NiSc5Mg4 [P4/mmm], ε = +2% along [001], all other strain components zero by OFR2 -> electronic DOS in a window of about ±0.2 eV centered on the Fermi energy 0.960 states/eV per atom
AgSbTe2 [Amm2] by r²SCAN -> electronic DOS in a window of about ±0.2 eV centered on the Fermi energy 0.370 states/eV per atom, ⟨vF⟩ 6.316 10⁵ m/s
Ge3SiC [Ima2] by GGA-PBEsol -> electronic DOS in a window of about ±0.2 eV centered on the Fermi energy 0.144 states/eV per atom
Al2Ni3PdZr2 [P3m1] by DFT-LDA (remark: doubtful: the average over energy may be far from the value at the Fermi level itself, and can even change the other way) -> electronic DOS in a window of about ±0.2 eV centered on the Fermi energy 0.670 states/eV per atom
Nb2W2C3 [C2/m] by GGA-PBEsol -> electronic DOS in a window of about ±0.2 eV centered on the Fermi energy 0.387 states/eV per atom
SnHfS3Te [P3m1] by vdW-DF-C09 -> electronic DOS in a window of about ±0.2 eV centered on the Fermi energy 0.364 states/eV per atom
CuPd [R-3m], 6 GPa by r²SCAN -> electronic DOS in a window of about ±0.2 eV centered on the Fermi energy 0.430 states/eV per atom, ⟨vF⟩ 6.770 10⁵ m/s
RuTa2 [C2/m] by optB88-vdW -> electronic DOS in a window of about ±0.2 eV centered on the Fermi energy 0.717 states/eV per atom
NiCo2GeSi2 [P4/mmm] by MS0 -> electronic DOS in a window of about ±0.2 eV centered on the Fermi energy 0.334 states/eV per atom, spin polarization near EF -23.53 %, highest spin moment of any atom 0.794 Bohr magnetons
FeIr6Cu [P4/mmm], -2.4% uniaxial strain along [110] by LAK -> electronic DOS in a window of about ±0.2 eV centered on the Fermi energy 0.876 states/eV per atom, spin polarization near EF -6.08 %, highest spin moment of any atom 3.322 Bohr magnetons
Mo5NbTiTa [I4mm] by r²SCAN -> electronic DOS in a window of about ±0.2 eV centered on the Fermi energy 0.647 states/eV per atom
Ga5Ru2Ba [Immm] by GGA-PBEsol -> electronic DOS in a window of about ±0.2 eV centered on the Fermi energy 0.608 states/eV per atom
Al5AuMoNb [Pmm2] by DFT-LDA -> electronic DOS in a window of about ±0.2 eV centered on the Fermi energy 0.336 states/eV per atom
PtCo2FeN [P4/mmm], +2% (001) biaxial strain by DFT-LDA -> electronic DOS in a window of about ±0.2 eV centered on the Fermi energy 1.046 states/eV per atom, spin polarization near EF -47.81 %, highest spin moment of any atom 2.301 Bohr magnetons, strain energy 13.63 meV per atom, average in-plane stress (tensile positive) 9.876 GPa
SnPdCaGe [R3m], fixed CaPdGaGe cell by vdW-DF2 -> electronic DOS in a window of about ±0.2 eV centered on the Fermi energy 0.449 states/eV per atom, ⟨vF⟩ 5.024 10⁵ m/s
Pt2Rh3Co2 [C2/m] by HSE -> electronic DOS in a window of about ±0.2 eV centered on the Fermi energy 0.436 states/eV per atom, spin polarization near EF -22.21 %, highest spin moment of any atom 2.495 Bohr magnetons